Calculated properties

r2SCAN+rVV10 run on bare β-Si3N4 (0001) surface, surface N atom (bonded to H and 2 Si; 0.3 Å below the adsorbate-free surface's top heavy atom) beside reacted SiMe3Cl (split into C3H8Si (on N and Si), H (on N) and Cl (on Si)), coverage 0.67 per nm² (remark: the surface is metastable, as it has a lower form; other products may be lower) finished: N–H bond length = 1.02 Å, distance from N to its nearest bonded Si neighbour = 1.67 Å, largest bonded N–Si distance = 1.76 Å